1. Ga5Ba, film with its surfaces parallel to the (10-10) planes, roughly 8 Å in thickness, outermost Ga sites occupied by Pt: DFT-PBEsol work function 3.45 eV
2. (100) InMg5 surface [Amm2, #38], 9.7 Å thick: HSE03 work function 3.54 eV